Computed values

According to binary-encounter-Bethe (BEB) theory on Hartree-Fock orbitals with an ωB97M-V threshold, gaseous AlMe2(OAc) (name: (acetato)dimethylaluminium) (remark: not checked against measurements) has a Maxwell-averaged electron ionisation rate coefficient ⟨σv⟩ at Te = 2 eV of 2.4e-16 m³/s, a Maxwell-averaged electron ionisation rate coefficient ⟨σv⟩ at Te = 3 eV of 2.2e-15 m³/s, a Maxwell-averaged electron ionisation rate coefficient ⟨σv⟩ at Te = 5 eV of 1.6e-14 m³/s and a Maxwell-averaged electron ionisation rate coefficient ⟨σv⟩ at Te = 10 eV of 9.3e-14 m³/s.
According to binary-encounter-Bethe (BEB) theory on Hartree-Fock orbitals with an ωB97M-V threshold, gaseous Sb(vinyl)2 (name: divinylantimony) (remark: not checked against measurements) has a Maxwell-averaged electron ionisation rate coefficient ⟨σv⟩ at Te = 2 eV of 9.6e-16 m³/s, a Maxwell-averaged electron ionisation rate coefficient ⟨σv⟩ at Te = 3 eV of 5.5e-15 m³/s, a Maxwell-averaged electron ionisation rate coefficient ⟨σv⟩ at Te = 5 eV of 2.7e-14 m³/s and a Maxwell-averaged electron ionisation rate coefficient ⟨σv⟩ at Te = 10 eV of 1.2e-13 m³/s.
At the binary-encounter-Bethe (BEB) theory on Hartree-Fock orbitals with an ωB97M-V threshold level, gaseous VOBr (name: bromooxovanadium) (remark: not checked against measurements; Hartree-Fock's electronic state may differ from DFT's) shows a Maxwell-averaged electron ionisation rate coefficient ⟨σv⟩ at Te = 2 eV of 2.7e-16 m³/s, a Maxwell-averaged electron ionisation rate coefficient ⟨σv⟩ at Te = 3 eV of 2.2e-15 m³/s, a Maxwell-averaged electron ionisation rate coefficient ⟨σv⟩ at Te = 5 eV of 1.4e-14 m³/s and a Maxwell-averaged electron ionisation rate coefficient ⟨σv⟩ at Te = 10 eV of 6.6e-14 m³/s.
According to binary-encounter-Bethe (BEB) theory on Hartree-Fock orbitals with an ωB97M-V threshold, gaseous Zn(iPr)2 (name: diisopropylzinc) (remark: not checked against measurements) has a Maxwell-averaged electron ionisation rate coefficient ⟨σv⟩ at Te = 2 eV of 5.9e-16 m³/s, a Maxwell-averaged electron ionisation rate coefficient ⟨σv⟩ at Te = 3 eV of 4.2e-15 m³/s, a Maxwell-averaged electron ionisation rate coefficient ⟨σv⟩ at Te = 5 eV of 2.6e-14 m³/s and a Maxwell-averaged electron ionisation rate coefficient ⟨σv⟩ at Te = 10 eV of 1.3e-13 m³/s.
According to binary-encounter-Bethe (BEB) theory on Hartree-Fock orbitals with an ωB97M-V threshold, gaseous WF5(SMe) (name: pentafluoro(methanethiolato)tungsten) (remark: not checked against measurements; Hartree-Fock's electronic state may differ from DFT's) has a Maxwell-averaged electron ionisation rate coefficient ⟨σv⟩ at Te = 2 eV of 1.4e-16 m³/s, a Maxwell-averaged electron ionisation rate coefficient ⟨σv⟩ at Te = 3 eV of 1.2e-15 m³/s, a Maxwell-averaged electron ionisation rate coefficient ⟨σv⟩ at Te = 5 eV of 9.8e-15 m³/s and a Maxwell-averaged electron ionisation rate coefficient ⟨σv⟩ at Te = 10 eV of 6.4e-14 m³/s.
According to binary-encounter-Bethe (BEB) theory on Hartree-Fock orbitals with an ωB97M-V threshold, gaseous TiCl(OMe)2 (name: chlorodimethoxotitanium) (remark: not checked against measurements; Hartree-Fock's electronic state may differ from DFT's) has a Maxwell-averaged electron ionisation rate coefficient ⟨σv⟩ at Te = 2 eV of 7.4e-16 m³/s, a Maxwell-averaged electron ionisation rate coefficient ⟨σv⟩ at Te = 3 eV of 4.4e-15 m³/s, a Maxwell-averaged electron ionisation rate coefficient ⟨σv⟩ at Te = 5 eV of 2.4e-14 m³/s and a Maxwell-averaged electron ionisation rate coefficient ⟨σv⟩ at Te = 10 eV of 1.1e-13 m³/s.
At the binary-encounter-Bethe (BEB) theory on Hartree-Fock orbitals with an ωB97M-V threshold level, gaseous Mo(C6H6)2 (name: bis(benzene)molybdenum) (remark: not checked against measurements; Hartree-Fock's electronic state may differ from DFT's) shows a Maxwell-averaged electron ionisation rate coefficient ⟨σv⟩ at Te = 2 eV of 7.2e-15 m³/s, a Maxwell-averaged electron ionisation rate coefficient ⟨σv⟩ at Te = 3 eV of 2.6e-14 m³/s, a Maxwell-averaged electron ionisation rate coefficient ⟨σv⟩ at Te = 5 eV of 9.3e-14 m³/s and a Maxwell-averaged electron ionisation rate coefficient ⟨σv⟩ at Te = 10 eV of 3.2e-13 m³/s.
According to binary-encounter-Bethe (BEB) theory on Hartree-Fock orbitals with an ωB97M-V threshold, gaseous Si(iBu)F2 (name: difluoro(isobutyl)silicon) (remark: not checked against measurements) has a Maxwell-averaged electron ionisation rate coefficient ⟨σv⟩ at Te = 2 eV of 2.7e-16 m³/s, a Maxwell-averaged electron ionisation rate coefficient ⟨σv⟩ at Te = 3 eV of 2.1e-15 m³/s, a Maxwell-averaged electron ionisation rate coefficient ⟨σv⟩ at Te = 5 eV of 1.4e-14 m³/s and a Maxwell-averaged electron ionisation rate coefficient ⟨σv⟩ at Te = 10 eV of 8.4e-14 m³/s.